- low-density amorphous InGaZnO$_4$ (5.24 g/cm³), Ga atom (bonded to 5 O; 3.86 Å from the defect) at an O vacancy (charge 0; the missing O was bonded to 1 Ga and 2 Zn; nearest metals Zn at 1.4 Å, Zn at 1.6 Å, Ga at 1.6 Å, Zn at 3.5 Å and Ga at 3.6 Å): LAK on r2SCAN geometries (remark: such values missed their lab check; a learned potential made the glass; the sign means little, as η is near 1) ⁷¹Ga C_Q 8.5 MHz